Computed values

InGaZnO4 with an amorphous structure, O atom (bonded to 2 Ga and 1 Zn; to 1 In, 2 Ga and 2 Zn without the defect; 2.36 Å from the defect) at an O vacancy holding one H (charge +1; as H on metal; the missing O was bonded to 1 In and 3 Ga; nearest metals Ga at 2.0 Å, Ga at 2.3 Å, Ga at 2.4 Å, In at 2.5 Å and Ga at 3.7 Å) by r²SCAN (remark: such values missed their lab check; a learned potential made the glass) → quadrupole coupling C_Q of ¹⁷O 4.43 MHz, field-gradient asymmetry η 0.42
a-SiO2 (4.1 OH/nm²), reaction [C4H12NSi]* + Ru(dmbd)(CO)3 → [C4H12NSi]Ru(dmbd)(CO)2* + CO (Ru(dmbd)(CO)3 = tricarbonyl(2,3-dimethylbutadiene)ruthenium) at a full inhibitor layer of bis(dimethylamino)dimethylsilane (bound by SiMe2(NMe2)2 + H* → SiC4H12N* + C2H7N; 2.1 per nm²), 1.45 nm² surface unit cell by r2SCAN+rVV10 (remark: not checked against measurements; an unconfirmed saddle; one patch of a glass that a learned potential made; the slab has a lower form) → transition-state energy (relative to the separated reactants) 1.05 eV, activation barrier (from the adsorbed state) 1.78 eV